Calculated properties

monoclinic intermetallic W2TaMo3 (space group P2/m, #10)
functional: r2SCAN meta-GGA
avg. NN distance at the W site (14 neighbors): 2.929 Å